V2Fe5 (space group I4/mmm) by DFT-r2SCAN -> average QTAIM atomic volume of V 11.4 Å^3, average QTAIM atomic volume of Fe 12.4 Å^3
ScZr2Cu2 (space group P4/mbm) by DFT-r2SCAN -> incompressibility 109 GPa
Y4C2BiS (space group P-6m2) by DFT-r2SCAN -> spectral reflectance R(λ) at 450 nm 38 %, spectral reflectance R(λ) at 550 nm 40 %, spectral reflectance R(λ) at 633 nm 40 %, spectral reflectance R(λ) at 650 nm 41 %
KWSbO6 (space group Ima2) by r2SCAN + SOC -> r²SCAN energy gap with spin-orbit interaction 3.42 eV